Relaxed structures from a DFT study of the aqueous oxidation of the Si-Ge bond of SiH2(OH)-GeH3 (a cluster model of SiGe) by H2SO5; 3 further explicit waters, its parts already together, multistep oxidation

They can include metastable forms and fragments. Learned potentials proposed many of the starting structures.

The reactants' complex (1 Ge, 14 H, 9 O, 1 S and 1 Si atoms, singlet), relaxed in B3LYP-D4 in a continuum of water:
26
pbc="F F F"
O -0.583 1.531 1.528
Si -1.898 2.391 0.961
Ge -2.862 1.401 -0.992
O 1.523 -1.894 1.367
O 0.47 -2.847 1.138
S -0.934 -2.069 0.709
O -1.187 -1.101 1.766
O -0.679 -1.448 -0.586
O -1.832 -3.197 0.67
O 3.059 -1.998 -0.894
O 1.377 -0.071 -1.474
O 1.766 1.74 0.205
H 1.811 2.625 -0.19
H -1.369 3.742 0.655
H -2.926 2.512 2.029
H -3.522 0.045 -0.675
H -1.801 1.186 -2.089
H -3.952 2.341 -1.555
H 2.09 -2.007 0.559
H -0.722 0.561 1.658
H 4.005 -1.814 -0.775
H 3.012 -2.787 -1.46
H 0.549 -0.533 -1.145
H 2.108 -0.754 -1.355
H 0.929 1.725 0.741
H 1.566 0.719 -0.796

The products' complex (1 Ge, 14 H, 9 O, 1 S and 1 Si atoms, singlet), relaxed in B3LYP-D4 in a continuum of water:
26
pbc="F F F"
O 1.686 0.618 0.091
Si 1.475 0.663 -1.55
Ge 0.342 -2.132 -2.571
O 0.272 -0.377 -1.985
O -0.166 -0.299 3.013
S -0.145 -1.579 2.304
O 1.205 -1.614 1.46
O -0.043 -2.738 3.165
O -1.25 -1.69 1.337
O -2.007 2.294 0.281
O 0.253 2.108 1.76
O -1.917 -0.075 -0.568
H 1.232 1.301 0.661
H 2.74 0.225 -2.171
H 1.071 2.029 -1.943
H 1.806 -2.556 -2.411
H -0.623 -2.873 -1.644
H -0.126 -2.077 -4.029
H -1.972 0.917 -0.233
H 1.363 -0.767 0.937
H -1.684 -0.665 0.224
H -1.185 2.373 0.831
H -1.906 2.936 -0.439
H 0.631 2.796 2.329
H 0.073 1.329 2.338
H -1.124 -0.146 -1.187

An intermediate (1 Ge, 14 H, 9 O, 1 S and 1 Si atoms, singlet), relaxed in B3LYP-D4 in a continuum of water:
26
pbc="F F F"
O -2.489 0.421 2.269
Si -0.701 0.004 1.128
Ge -1.487 1.526 -0.541
O 0.916 -0.395 0.44
O 0.742 -0.95 -0.891
S 1.403 -2.469 -0.977
O 0.745 -3.281 0.02
O 1.093 -2.77 -2.358
O 2.832 -2.284 -0.705
O 4.192 -0.163 -1.353
O 2.772 1.441 -0.181
O -4.647 -0.157 0.8
H -3.335 0.238 1.767
H -1.269 -1.357 1.127
H -0.036 0.531 2.339
H -2.629 0.892 -1.366
H -2.053 2.807 0.111
H -0.371 1.942 -1.521
H -5.431 0.383 0.988
H -2.564 1.333 2.594
H 3.7 -1.031 -1.188
H 4.176 0.005 -2.312
H 3.205 1.794 0.614
H 3.59 0.615 -0.837
H 2.043 0.843 0.142
H -4.398 0.08 -0.109
